Simulation summary

* Ba3LaSn2O9 [P-3m1]: r²SCAN calculated E_gap 0.00 eV
* Ti4Co7Ge6 [Im-3m]: r²SCAN calculated E_gap 0.00 eV
* Li4MnCl6F [I-4m2]: HSE calculated E_gap 1.38 eV
* Ba2ThMoO6 [I4/m]: HSE calculated E_gap 1.43 eV
* SrLaZn4 [Imm2]: r²SCAN calculated E_gap 0.00 eV
* C14H16N2S2 [P21/c]: r²SCAN+rVV10 calculated E_gap 3.54 eV
* AgSbOS [P21]: HSE calculated E_gap 1.39 eV
* Fe2C2N3H3F5 [C2/c]: HSE calculated E_gap 0.51 eV
* Cs2KSb [P63/mmc]: HSE calculated E_gap 0.83 eV
* Ba2Si2O5(OH)2·H2O [Fdd2]: r²SCAN calculated E_gap 5.48 eV
* Au2BiAs [R-3m]: HSE calculated E_gap 0.00 eV
* RbPuO4 [P21/c]: r²SCAN+U calculated E_gap 1.95 eV
* Co2Rh3 [C2/m]: r²SCAN calculated E_gap 0.00 eV
* Na2CdInO4 [P2/m]: HSE calculated E_gap 0.00 eV
* EuCmV2O8 [I-4m2]: HSE calculated E_gap 3.06 eV
* Ba2Pd3AgGe4 [P-4m2]: r²SCAN calculated E_gap 0.00 eV
* Cs3Nd2BiSe6 [C2/m]: HSE (remark: 4f levels left out) calculated E_gap 2.93 eV
* K3Bi3NpSe8 [R-3m]: HSE calculated E_gap 2.06 eV
* Mn3Ga2Br8 [C2/m]: r²SCAN+U+rVV10 calculated E_gap 3.27 eV
* C10H10N2O2 [P21/c]: r²SCAN+rVV10 calculated E_gap 1.95 eV
* C12H15NO5 [P21]: HSE calculated E_gap 3.51 eV
* Sr5Bi3N [I4/mcm]: HSE calculated E_gap 1.08 eV
* SrTiO3 (strontium titanium oxide) [P63/mmc]: HSE calculated E_gap 3.33 eV [lab value: SrTiO3 (Pm-3m): band gap 3.2 eV (298 K)]
* Ca2PdP2 [C2/m]: r²SCAN calculated E_gap 0.00 eV